Computed values

HSE06 run on SrIrO4 [C2/c], (111) surface, ending in O over O and O, from the bulk band edges finished: electron affinity = 4.94 eV
HSE06 run on monocalcium silicate-walstromite, (100) slab, terminated by O (out of CaO) over O, Ca (out of CaO) and SiO, from the bulk band edges finished: IP = 8.58 eV